[r²SCAN] Sc₆Au₂ON (space group #225): states at the Fermi level per eV per atom of its element (Sc 3d) = 1.11, states at the Fermi level per eV per atom of its element (Au 5d) = 0.12, states at the Fermi level per eV per atom of its element (O 2p) = 0.009, states at the Fermi level per eV per atom of its element (N 2p) = 0.013